First-principles data

compound, space group, theory, electron effective mass m* [m0]
ordered In0.25Ga0.5Al0.25Sb, "I-4, tetragonal", r2SCAN+SOC, 0.04